Computed values

- Mg4ZnSe5 [I-4]: r2SCAN+rVV10 volume 25 Å³/atom